DFT results

rev-vdW-DF2//r2SCAN+rVV10 predicts that BCl3 adsorbed on GaN(10-10), with one F on each top Ga and one H on each top N (molecularly adsorbed at 1.01 per nm²) (remark: not checked against measurements; at best metastable, as a reacted form is lower in r2SCAN+rVV10) has an adsorption energy (negative if bound) of -0.41 eV.

RPBE//rev-vdW-DF2 gives Mo(CH2CHCHCH2)3 adsorbed on NH-precovered Mo(110) with 9.1 NH per nm² (1.75 nm² of surface per periodic cell) (remark: the same calculation in rev-vdW-DF2 missed its lab check on clean surfaces; an adsorbed state may be short-lived; the layer has a lower arrangement that the search missed) an adsorption energy (negative if bound) of 0.66 eV.

RPBE//rev-vdW-DF2 gives IrCl3 adsorbed on C2H5-precovered Ir(111) with 4.8 C2H5 per nm² (1.03 nm² of surface per periodic cell) (remark: the same calculation in rev-vdW-DF2 missed its lab check on clean surfaces) an adsorption energy (negative if bound) of -1.27 eV.

rev-vdW-DF2 predicts that AlH2(iPr-amd) adsorbed on Al-terminated NiAl(100) (iPr-amd: N,N'-diisopropylacetamidinate) (remark: this method missed its lab check; some starts fell apart, so it may be short-lived) has an adsorption energy (negative if bound) of -3.05 eV and a formation energy (against Al(s), CH4(g), NH3(g) and H2(g)) of 3.17 eV.

RPBE//rev-vdW-DF2 predicts that N2 on Ru(0001) precovered with C10H14 (p-cymene) at 0.6 per nm² (1.59 nm² cell, cymene: p-cymene) (remark: the same calculation in rev-vdW-DF2 missed its lab check on clean surfaces) has an adsorption energy (negative if bound) of -0.26 eV.

optB88-vdW//rev-vdW-DF2 predicts that H2 adsorbed on Si-terminated PtSi(011) (axes b < a < c) with 11.4 F per nm² adsorbed beforehand (1.58 nm² of surface per periodic cell) (remark: the same calculation in rev-vdW-DF2 missed its lab check on clean surfaces; the surface itself rearranges; the layer rearranges into a lower form than its reference; an adsorbed state may be short-lived; the search may have missed a lower arrangement of the layer; may include a further rebuilding of the surface; the layer is metastable) has an adsorption energy (negative if bound) of -0.09 eV and a change in adsorption energy from the clean surface (positive if weaker) of -0.02 eV.

rev-vdW-DF2 predicts that HI adsorbed on Al-terminated RuAl(100) precovered with 5.6 I per nm² (1.07 nm² of surface per periodic cell) (remark: this method missed its lab check on clean surfaces; an adsorbed state may be short-lived) has an adsorption energy (negative if bound) of -0.49 eV.

rev-vdW-DF2 gives CH3CHO adsorbed on Pt(111) (remark: this method missed its lab check) an adsorption energy (negative if bound) of -0.59 eV and a formation energy (against CH4(g), H2O(g) and H2(g)) of 1.96 eV.

r2SCAN+rVV10//rev-vdW-DF2 predicts that the CH4 adsorbate on the Al3Sc(111) slab with mixed Al–Sc termination and a pre-existing adlayer of 8.6 CH3 units per nm² (1.16 nm² of surface per periodic cell) (remark: the same calculation in rev-vdW-DF2 missed its lab check on clean surfaces) has an adsorption energy (negative if bound) of -0.18 eV and a change in adsorption energy from the clean surface (positive if weaker) of 0.03 eV.

RPBE-D3//r2SCAN+rVV10 gives adsorption structure of C2H2 on bare, non-hydroxylated m-ZrO2(-111) (molecularly adsorbed at 0.75 per nm²) an adsorption energy (negative if bound) of -0.73 eV.

RPBE//rev-vdW-DF2 gives adsorbed CH3F on Si/Ti-terminated Ti5Si3(0001) (remark: the same calculation in rev-vdW-DF2 missed its lab check; the program warned about an electronic state) an adsorption energy (negative if bound) of -0.13 eV and a formation energy (against CH4(g), HF(g) and H2(g)) of 1.08 eV.

RPBE//rev-vdW-DF2 predicts that WCl5 adsorbed on Si-terminated tetragonal WSi2(112) precovered with 4.8 CH3 per nm² (1.24 nm² of surface per periodic cell) (remark: the same calculation in rev-vdW-DF2 missed its lab check on clean surfaces; an adsorbed state may be short-lived) has an adsorption energy (negative if bound) of 0.17 eV.